| Crystal | Case | Theory | Remark | Reaction enthalpy at 298 K [kJ/mol] |
|---|---|---|---|---|
| gas-phase reaction Sc(MeCp)3 → Sc(cyclo[C(CH2)CHCHCHCH])(MeCp) + MeCpH | MeCpH: 1-methylcyclopentadiene | optB88-vdW//PBE0-D3(BJ) | not checked against measurements | 188.6 |